4H-SiC, Mg_{C} center, 4H polytype, quasi-cubic (k) C site, charge +2, 2 unpaired electrons, Mg relaxed off the site, no free-carrier scattering, 1e20 defects/cm³ / r²SCAN + T-matrix and Boltzmann transport (remark: this method missed its lab check on dopants that give free carriers; the defect's scattering is probably a little low; leaves out scattering by the defect's spin or reorientation) / average phonon-defect relaxation rate 1/τ at 2 THz, force-constant change only 0.78 ns⁻¹ / average phonon-defect relaxation rate 1/τ at 3 THz, force-constant change only 7.1 ns⁻¹ / average phonon-defect relaxation rate 1/τ at 4 THz, force-constant change only 300 ns⁻¹ / average phonon-defect relaxation rate 1/τ at 6 THz, force-constant change only 85 ns⁻¹ / average phonon-defect relaxation rate 1/τ at 8 THz, force-constant change only 200 ns⁻¹ / average phonon-defect relaxation rate 1/τ at 12 THz, force-constant change only 230 ns⁻¹
zinc blende InP, Se_{P} center, charge +1, no free-carrier scattering, 1e20 defects/cm³ / HSE06 (partly with r²SCAN force constants) + T-matrix and Boltzmann transport (remark: the same calculation in r2SCAN missed its lab check on dopants that give free carriers; the defect's scattering is probably a little low) / average phonon-defect relaxation rate 1/τ at 0.5 THz, force-constant change only 0.0047 ns⁻¹ / average phonon-defect relaxation rate 1/τ at 1 THz, force-constant change only 0.15 ns⁻¹ / average phonon-defect relaxation rate 1/τ at 1.5 THz, force-constant change only 3.5 ns⁻¹ / average phonon-defect relaxation rate 1/τ at 2 THz, force-constant change only 18 ns⁻¹ / average phonon-defect relaxation rate 1/τ at 3 THz, force-constant change only 5.2 ns⁻¹
zinc blende BN, C_{B} center, neutral, 1 unpaired electron, 1e20 defects/cm³ / PBEsol (partly with r²SCAN force constants) + T-matrix and Boltzmann transport (remark: the same calculation in r2SCAN missed its lab check; leaves out scattering by the defect's spin or reorientation) / average phonon-defect relaxation rate 1/τ at 3 THz, force-constant change only 0.040 ns⁻¹ / average phonon-defect relaxation rate 1/τ at 4 THz, force-constant change only 0.13 ns⁻¹ / average phonon-defect relaxation rate 1/τ at 6 THz, force-constant change only 0.74 ns⁻¹ / average phonon-defect relaxation rate 1/τ at 8 THz, force-constant change only 2.8 ns⁻¹ / average phonon-defect relaxation rate 1/τ at 12 THz, force-constant change only 25 ns⁻¹ / average phonon-defect relaxation rate 1/τ at 16 THz, force-constant change only 53 ns⁻¹
B4 ZnO, Sn_{Zn} center, charge +2, no free-carrier scattering, 1e20 defects/cm³ / PBEsol (partly with r²SCAN force constants) + T-matrix and Boltzmann transport (remark: the same calculation in r2SCAN missed its lab check on dopants that give free carriers; the defect's scattering is probably a little low; the change in the bonds probably reaches beyond the atoms calculated) / average phonon-defect relaxation rate 1/τ at 1.5 THz, force-constant change only 2.7 ns⁻¹ / average phonon-defect relaxation rate 1/τ at 2 THz, force-constant change only 12 ns⁻¹ / average phonon-defect relaxation rate 1/τ at 3 THz, force-constant change only 38 ns⁻¹ / average phonon-defect relaxation rate 1/τ at 4 THz, force-constant change only 30 ns⁻¹
wurtzite GaN [P63mc], Ca on Ga's site, charge -1, no free-carrier scattering, 1e20 defects/cm³ / PBEsol (partly with r²SCAN force constants) + T-matrix and Boltzmann transport (remark: the same calculation in r2SCAN missed its lab check on dopants that give free carriers; the defect's scattering is probably a little low) / average phonon-defect relaxation rate 1/τ at 1 THz, force-constant change only 0.17 ns⁻¹ / average phonon-defect relaxation rate 1/τ at 1.5 THz, force-constant change only 0.98 ns⁻¹ / average phonon-defect relaxation rate 1/τ at 2 THz, force-constant change only 4.0 ns⁻¹ / average phonon-defect relaxation rate 1/τ at 3 THz, force-constant change only 80 ns⁻¹ / average phonon-defect relaxation rate 1/τ at 4 THz, force-constant change only 72 ns⁻¹ / average phonon-defect relaxation rate 1/τ at 6 THz, force-constant change only 27 ns⁻¹
wurtzite AlN [P63mc], C on N's site, neutral, 1 unpaired electron, 1e20 defects/cm³ / HSE06 (partly with r²SCAN force constants) + T-matrix and Boltzmann transport (remark: the same calculation in r2SCAN missed its lab check; leaves out scattering by the defect's spin or reorientation; from a small supercell, whose images affect the defect strongly) / average phonon-defect relaxation rate 1/τ at 2 THz, force-constant change only 2.9 ns⁻¹ / average phonon-defect relaxation rate 1/τ at 3 THz, force-constant change only 18 ns⁻¹ / average phonon-defect relaxation rate 1/τ at 4 THz, force-constant change only 69 ns⁻¹ / average phonon-defect relaxation rate 1/τ at 6 THz, force-constant change only 130 ns⁻¹ / average phonon-defect relaxation rate 1/τ at 8 THz, force-constant change only 75 ns⁻¹ / average phonon-defect relaxation rate 1/τ at 12 THz, force-constant change only 51 ns⁻¹
ZnInGaO4 [R3m], Zr on In's site, ordered model, charge +1, no free-carrier scattering, 1e20 defects/cm³ / r²SCAN + T-matrix and Boltzmann transport (remark: this method missed its lab check on dopants that give free carriers; the defect's scattering is probably a little low; the change in the bonds probably reaches beyond the atoms calculated; the real, disordered material conducts heat much less well) / average phonon-defect relaxation rate 1/τ at 0.5 THz, force-constant change only 0.0024 ns⁻¹ / average phonon-defect relaxation rate 1/τ at 1 THz, force-constant change only 0.038 ns⁻¹ / average phonon-defect relaxation rate 1/τ at 1.5 THz, force-constant change only 0.22 ns⁻¹ / average phonon-defect relaxation rate 1/τ at 2 THz, force-constant change only 9.5 ns⁻¹ / average phonon-defect relaxation rate 1/τ at 3 THz, force-constant change only 28 ns⁻¹ / average phonon-defect relaxation rate 1/τ at 4 THz, force-constant change only 34 ns⁻¹
α-Ga2O3, P_{Ga} center, neutral, 1e20 defects/cm³ / PBEsol (partly with r²SCAN force constants) + T-matrix and Boltzmann transport (remark: the same calculation in r2SCAN missed its lab check) / average phonon-defect relaxation rate 1/τ at 1.5 THz, force-constant change only 1.5 ns⁻¹ / average phonon-defect relaxation rate 1/τ at 2 THz, force-constant change only 5.6 ns⁻¹ / average phonon-defect relaxation rate 1/τ at 3 THz, force-constant change only 75 ns⁻¹ / average phonon-defect relaxation rate 1/τ at 4 THz, force-constant change only 84 ns⁻¹ / average phonon-defect relaxation rate 1/τ at 6 THz, force-constant change only 94 ns⁻¹ / average phonon-defect relaxation rate 1/τ at 8 THz, force-constant change only 100 ns⁻¹